DFT results

Compound; Symmetry; System; Theory; Remark; Result
GaP; -; diffusion of interstitial tin, q = +2; r²SCAN; -; Em (3D) 1.29 eV
InNbO4; P2/c; In on Nb's site; r2SCAN with HSE06 band edges; -; "number of unpaired electrons (q = +4) 2; number of unpaired electrons (q = +3) 1; number of unpaired electrons (q = -1) 1; number of unpaired electrons (q = -2) 0.00"
MoNBr3; P-1; -; r2SCAN+rVV10; -; "closest Mo–N contact distance 1.67 Å; closest Mo–Br contact distance 2.42 Å"
(011)-oriented LaY7O12 surface; I2_12_12_1; YO3-terminated, with 2 Y beneath, from the bulk band edges; HSE06; -; E_vac − E_CBM 0.40 eV
(001)-oriented alpha-TeO2 surface; P4_12_12; O-terminated, with Te beneath; r²SCAN; -; calculated surface electronic gap 3.43 eV
Ti0.744Zr0.256S2; P-3m1; randomly mixed alloy; HSE06; -; "calculated smallest direct band-gap energy Eg,dir 1.45 eV; calculated bandgap bowing coefficient b -0.25 eV"
Sr3MoO6; P2_1/c; substitutional fluorine on the oxygen site, at (0.4, 0.24, 0.06), Wyckoff 4e, for the growth condition that minimizes the defect's E_f; r2SCAN with HSE06 band edges; further charges may be stable; "ΔEf(q = +1) with the Fermi energy at the VBM -2.85 eV; ΔEf(q = 0) with the Fermi energy at the VBM 0.07 eV"
La2W2O9; P-1; interstitial La; DD-RSH-CAM; -; "(2+/3+) CTL above the VBM 3.92 eV; (2+/3+) CTL below the CBM 1.68 eV"